Computed values

## AlScO3 perovskite
r2SCAN meta-GGA results
mean linear thermal expansion (1000 K): 9.7 ppm/K
mean linear thermal expansion (1300 K): 9.9 ppm/K

## MgNa2Si5O12 clinopyroxene, conduction electrons
HSE06 + SOC results
Seebeck coefficient at 600 K (doping 1e+18 per cm³): -476 μV/K
Seebeck coefficient at 600 K (doping 1e+19 per cm³): -281 μV/K
Seebeck coefficient at 600 K (doping 1e+20 per cm³): -111 μV/K

## NbSiO4 [I41/amd, no. 141]
r2SCAN meta-GGA results
remark: without LO-TO splitting
highest zone-center phonon frequency: 1064 cm⁻¹

## BaSr2GaO4F [I4/mcm]
r2SCAN meta-GGA results
rms displacement along one axis at 0 K (Ba): 0.037 Å
rms displacement along one axis at 0 K (Sr): 0.038 Å
rms displacement along one axis at 0 K (Ga): 0.036 Å
rms displacement along one axis at 0 K (O): 0.062 Å
rms displacement along one axis at 0 K (F): 0.063 Å

## Al6Ge5 [R-3c]
r2SCAN meta-GGA results
electron Frohlich coupling: 0.119
electron polaron binding: 2.5 meV
electron polaron mass: 0.22 m_e
hole Frohlich coupling: 0.190
hole polaron binding: 3.7 meV
mean longitudinal polar phonon: 21 meV

## Pd3TlO4 [Fm-3m, no. 225]
r2SCAN meta-GGA results
rms displacement along one axis at 298 K (Tl): 0.161 Å
rms displacement along one axis at 298 K (Pd): 0.067 Å
rms displacement along one axis at 298 K (O): 0.075 Å

## VCu3Te3S [R3m, no. 160]
r2SCAN meta-GGA results
rms displacement at 298 K (Cu, c): 0.120 Å
rms displacement at 298 K (Cu, perpendicular to c): 0.114 Å
rms displacement at 298 K (V, c): 0.091 Å
rms displacement at 298 K (V, perpendicular to c): 0.084 Å
rms displacement at 298 K (Te, c): 0.107 Å
rms displacement at 298 K (Te, perpendicular to c): 0.099 Å

## SbOSe [C2, no. 5], T/K = 300
r²SCAN+rVV10 results
lattice thermal conductivity: 2.0 W/(m K)
isotopically pure lattice thermal conductivity: 2.0 W/(m K)
lattice thermal conductivity in 100 nm grains: 1.6 W/(m K)
lattice thermal diffusivity: 1.2 mm²/s
isochoric heat capacity: 1.73 MJ/(m³ K)
heat capacity weighted anharmonic linewidth percent of frequency: 2.5

## Mo2Ga2C [P63/mmc]
r2SCAN meta-GGA results
mean linear thermal expansion (1000 K): 8.9 ppm/K
mean linear thermal expansion (1300 K): 9.0 ppm/K

## SrSb2O6 [P63/mcm, no. 193], T/K = 300
r2SCAN meta-GGA results
cubic forces at classical thermal displacements percent of harmonic: 13
four phonon percent of heat carrying phonons scattering: 4
tunnelling percent of conductivity: 2

## ZnCdSe2 [P3m1, no. 156]
HSE06 hybrid DFT results
electronic permittivity: 6.02
refractive index: 2.45
birefringence: 0.046
reflectance below the gap: 0.177
electronic polarisability: 15.1 Å³ per formula unit

## Ti6Rb2O13 [C2/m, no. 12], T/K = 300
r2SCAN meta-GGA results
lattice thermal conductivity within one 100 nm grain (a): 2.0 W/(m K)
lattice thermal conductivity within one 100 nm grain (b): 4.7 W/(m K)
lattice thermal conductivity within one 100 nm grain (c): 2.8 W/(m K)

## Sc3AuO6 [P-1, no. 2], T/K = 600
r2SCAN meta-GGA results
frequency below which heat is carried in 100 nm grains (50%): 91 cm-1
frequency below which heat is carried in 100 nm grains (90%): 379 cm-1

## CdMgGe2P4 [I-4, no. 82], conduction electrons
r²SCAN + SOC results
highest power factor over relaxation time (300 K): 20 ×10¹⁰ W/(m K² s)
highest power factor over relaxation time (600 K): 62 ×10¹⁰ W/(m K² s)
highest power factor over relaxation time (900 K): 97 ×10¹⁰ W/(m K² s)

## CuPtF6 [Cc]
r2SCAN meta-GGA results
mean on site force constant (Cu): 201 N/m
mean on site force constant (Pt): 797 N/m
mean on site force constant (F): 158 N/m

## tetragonal perovskite ZrSrO3
r2SCAN meta-GGA results
remark: has imaginary modes
electronic permittivity: 4.25
refractive index: 2.06
birefringence: 0.027
reflectance below the gap: 0.120
electronic polarisability: 8.64 Å³ per formula unit
highest polar longitudinal frequency: 742 cm-1